formula & symmetry & theory & enthalpy of formation [eV atom⁻¹] \\
\hline
Ca2InGe & No. 11 & r²SCAN & -0.65 \\
K3Ag3Sb2 & No. 166 & r²SCAN+rVV10 & -0.40 \\
Na3LiTh2S6 & No. 12 & r²SCAN & -1.90 \\
Pd4CuZn8 & Pmm2 & r²SCAN & -0.33 \\